Q: What does rev-vdW-DF2 give for adsorbed SiH$_{4}$ on bare Re(0001) (molecularly adsorbed at 0.95 per nm²) (remark: partly dissociated, with a bond stretched by over 18%)?
A: The shortest bond from adsorbate Si to surface Re is 2.48 Å.